Computed values

| formula | system | theory | remark | harmonic vibrational frequency [1/cm] |
|---|---|---|---|---|
| α-cristobalite SiO₂(101) surface with 4.9 single silanol groups per nm² | band of the Ru-O stretch of OH bonded to Ru (one mode per cell) at the reacting site after the step O-Ru(C5H5)* + H2O → O-Ru(OH)* + CpH (earlier: RuCp2 binds at O-H and loses Cp as CpH), slab model with a cell area of 1.6 nm² | DFT (PBEsol) | such values missed their lab check in r2SCAN+rVV10; the product may have lower forms; less sure, as it couples to atoms that were held | 604 |